Calculated properties

Calculations on the reaction Ru(tmm)(CO)3* + O* → Ru(CH2C(CH)CH2)(CO)3* + OH* on Ru(10-15) (tmm: trimethylenemethane) with harmonic transition-state theory on optB88-vdW//rev-vdW-DF2 (remark: the same calculation in rev-vdW-DF2 missed its lab check on barriers; a lower path, on which other bonds change too, may exist; only an estimate, as no saddle converged) yield a 200 °C forward rate constant per site at unit coverages, log10(k/s⁻¹) of -4.4, a 300 °C forward rate constant per site at unit coverages, log10(k/s⁻¹) of -1.4, a 400 °C forward rate constant per site at unit coverages, log10(k/s⁻¹) of 0.8 and a log10 of the site-normalized backward rate constant in s⁻¹ at unit coverages, 300 °C of -4.4.

Calculations on the reaction Mo(CH2CHCHCH2)2* + O* → Mo(CH2CHCHCH2)(CH2CHCCH2)* + OH* on Mo(110) with harmonic transition-state theory on optB88-vdW//rev-vdW-DF2 (remark: the same calculation in rev-vdW-DF2 missed its lab check on barriers; the barrier may be far too high, as the path may not begin at the reactant's lowest pose) yield a 200 °C forward rate constant per site at unit coverages, log10(k/s⁻¹) of -4.4, a 300 °C forward rate constant per site at unit coverages, log10(k/s⁻¹) of -1.3, a 400 °C forward rate constant per site at unit coverages, log10(k/s⁻¹) of 0.9 and a log10 of the site-normalized backward rate constant in s⁻¹ at unit coverages, 300 °C of 6.3.